Computed values

Formula, Space group, Functional, Result
CaAgAu2, "P4/mmm, tetragonal", DFT (r2SCAN), spectral width of the indefinite-permittivity range 0.00 eV; avg. Im ε_inter for λ from 800 to 2500 nm 28
CsTmMo2O8, P-3m1, DFT (r2SCAN), distance between the nearest molybdenum and oxygen atoms 1.72 angstrom; distance between the nearest thulium and oxygen atoms 2.20 angstrom; distance between the nearest cesium and oxygen atoms 3.26 angstrom
ScIr7, "Fm-3m, cubic", DFT (r2SCAN), Sc-3d N(EF) per eV per Sc atom 0.28; Ir-5d N(EF) per eV per Ir atom 0.60
Mg5Ag6Sn, "Cmmm, orthorhombic", DFT (r2SCAN), Ag-4d N(EF) per eV per Ag atom 0.023; Sn-5s N(EF) per eV per Sn atom 0.073; Sn-5p N(EF) per eV per Sn atom 0.26